| formula | case | functional | remark | adsorption energy for molecular (undissociated) adsorption, negative if favourable [eV] |
|---|---|---|---|---|
| bare W(110) surface | methoxo(methyl)bis(methylcyclopentadienyl)hafnium adsorbed on a full inhibitor layer of ethanol (bound by EtOH → C2H5O* + ½ H2; 6.7 per nm²), surface cell area 1.48 nm² | r2SCAN+rVV10 | not checked against measurements | -0.71 |
| amorphous SiO2 with 4.1 OH per nm² | tetrakis(dimethylamido)hafnium adsorbed on a full inhibitor layer of 2,2,6,6-tetramethyl-3,5-heptanedione (enol) (bound by Hthd + OH* → C11H19O2* + H2O; 1.4 per nm²), 1.45 nm² cell | r2SCAN+rVV10 | not checked against measurements; one patch of a glass that a learned potential made; the reference layer relaxed to a lower form; the slab has a lower form | -0.90 |
| bare TiN(100) | HfCl4 adsorbed on a full inhibitor layer of butanal (bound by butanal → C4H7O* + ½ H2; 5.6 per nm²), less one molecule per cell,, 1.78 nm² cell | optB88-vdW//r2SCAN+rVV10 | not checked against measurements; it binds more strongly between the inhibitors | -0.50 |
| bare Ru(0001) | butyltrihydroxysilane adsorbed, 1.01 nm² cell | RPBE//r2SCAN+rVV10 | not checked against measurements | 0.24 |
| β-Si3N4(0001) surface with OH and NH densities of 6.0 and 6.0 nm⁻², respectively | H2O adsorbed on a full inhibitor layer of bis(dimethylamino)dimethylsilane (bound by SiMe2(NMe2)2 + H* → SiC4H12N* + C2H7N; 2.0 per nm²), surface cell area 1.50 nm² | rev-vdW-DF2//r2SCAN+rVV10 | r2SCAN+rVV10 missed its lab check on layers' densities and losses; the slab has a lower form | -0.37 |